* La6PbBi in No. 225: DFT (r2SCAN) cell volume per atom 33 A^3/atom
* LiHfF5 in No. 82: DFT (r2SCAN) electronic part of the relative permittivity (εel) 2.06, min. optical phonon freq. (Γ point) 89 cm-1, highest zone-centre vibrational frequency including the LO shift 660 cm-1
* Ga5As2PS3 in Pmm2: DFT (r2SCAN) calculated E_gap 1.6 eV
* K3V5O14 in No. 157: r²SCAN, static, by perturbation theory powder d_eff in the static limit 12.22 pm/V, largest static nonlinear optical coefficient d for parallel polarisations 16.74 pm/V
* BiNi3S2 in No. 139: DFT (r2SCAN) (remark: the magnetic order is undecided) total magnetic moment per atom 0.2 μB/atom
* Lu2(CN2)Cl4 in No. 12: r²SCAN+D4 energy relative to competing phases 96 meV/atom
* Ga4Al2O9 in C2/m: r²SCAN, averaged at 300 K average hole effective mass 5.60 m_0
* Sr3MgGe2O8 in No. 164: DFT (r2SCAN) cell volume per atom 14 A^3/atom